DFT results

According to r²SCAN, an O atom (bonded to 1 In, 1 Ga and 1 Zn; 3.54 Å from the defect) at an O vacancy holding two H (charge +2; as one H on metal and a hydroxyl; the missing O was bonded to 2 Ga and 1 Zn; nearest metals Ga at 2.0 Å, Zn at 2.1 Å, Ga at 2.5 Å, Ga at 3.1 Å and In at 3.4 Å) in InGaZnO₄ in the amorphous phase (remark: such values missed their lab check; a learned potential made the glass) has a quadrupole coupling C_Q of ¹⁷O of 5.35 MHz and a field-gradient asymmetry η of 0.69.
According to r2SCAN+rVV10, an O atom (in H5HfO3Si; bonded to Si and Hf) of the adsorbed product of the step Hf-O-H* + SiH3(NiPr2) → Hf-O-SiH3* + HNiPr2 (earlier: HfCl4 binds at O-H and loses Cl as HCl, then H2O replaces the grafted group's Cl with OH, releasing HCl (three times)) on (101) surface of α-cristobalite SiO₂ with a single-silanol density of 4.9 nm⁻² (coverage 0.61 per nm²) (remark: the product may have lower forms) has a bond length O-Si of 1.63 Å, a bond length O-Hf of 1.92 Å and a height above the adsorbate-free surface's top heavy atom of 2.7 Å.